Computed values

[r²SCAN] LaTiSi3 (lanthanum titanium silicide) (space group P63/mmc, hexagonal): density ρ = 4.66 g/cm³, energy above the convex hull of competing phases = 25 meV per atom, cohesive energy per atom = 5.24 eV/atom, electronic density of states at the Fermi level N(E_F) = 0.28 per eV per atom
[DD-r²SCANH with spin-orbit coupling] RbClO2 (space group Cmcm, orthorhombic): computed bandgap energy = 6.81 eV
[r²SCAN] LaPb intermetallic (space group Pmmm, orthorhombic): density ρ = 9.04 g/cm³, energy above the convex hull of competing phases = 59 meV per atom, cohesive energy per atom = 4.11 eV/atom, electronic density of states at the Fermi level N(E_F) = 0.56 per eV per atom
[r²SCAN+rVV10] Sc2Sr3O5I2 (space group I213, cubic): heavier-carrier mean m* = 2.15 m₀, heavier-to-lighter carrier mean effective mass ratio = 5.38
[Boltzmann transport at a constant relaxation time (r²SCAN's bands fitted to HSE06's, with spin-orbit coupling)] Bi2S3 (space group R-3m), temperature: 300, bands: hse06, doping: 19: CRTA Seebeck coefficient α at n_h = 10¹⁹ cm⁻³ and T = 300 K = 284 μV/K, conductivity mass of holes (p = 10¹⁹ cm⁻³, T = 300 K) = 0.88 m₀, Fermi surface complexity factor at a hole concentration of 10¹⁹ cm⁻³ and 300 K = 1.0, maximum p-type power factor at 300 K (τ = 10 fs) = 11.4 μW/(cm K²), doping-optimized p-type power factor along the most favorable axis at 300 K for a 10 fs scattering time = 16.0 μW/(cm K²), p-type power factor anisotropy at 300 K (best-axis peak over worst-axis value at the same doping) = 5.0
[r²SCAN+rVV10] BaPdH4 (barium palladium hydride) (space group Immm, orthorhombic): mean atomic volume = 14.0 Å3/atom
[r²SCAN+rVV10] Ca2P2Se6 (space group P21/c, monoclinic): density ρ = 4.14 g/cm³, energy above the convex hull of competing phases = -94 meV per atom, cohesive energy per atom = 3.84 eV/atom
[GW (G0W0@r²SCAN)] LuAgSe2 (lutetium silver selenide) (space group P-421m, tetragonal), start: r²SCAN: computed bandgap energy = 2.07 eV
[r²SCAN] Na2WS4 (sodium tungsten sulfide) (space group I-42m, tetragonal): optical dielectric constant = 4.12, wavenumber of the softest optical phonon = 47 cm^-1, wavenumber of the highest vibrational mode at the Brillouin zone center with TO–LO splitting = 476 cm^-1, frequency ω for in-phase motion of sodium and its periodic copies = 138 cm^-1
[r²SCAN+D4] Cu2ZrBr6 (copper zirconium bromide) (space group R-3, rhombohedral): mean atomic volume = 27.3 Å3/atom
[HSE06] BaCl2O4 (space group C2/m, monoclinic): computed bandgap energy = 4.56 eV
[anisotropic Eliashberg theory in PBEsol] PbPdTe (lead palladium telluride) (space group P213, cubic): anisotropic Eliashberg T_c = 0.0 K
[PBE] RhAsO (space group Pmn21, orthorhombic): net spin moment = 0.00 μB/atom
[r²SCAN+rVV10] behoite (BeO2H2): net spin moment = 0.00 μB/atom
[r²SCAN+rVV10] Mo2PoSe4 (space group P-3m1, trigonal): density ρ = 7.45 g/cm³, energy above the convex hull of competing phases = 50 meV per atom, cohesive energy per atom = 4.21 eV/atom, electronic density of states at the Fermi level N(E_F) = 0.12 per eV per atom
[r²SCAN] LuScAl2 intermetallic (space group Fm-3m, cubic): ΔH_f = -0.44 eV/atom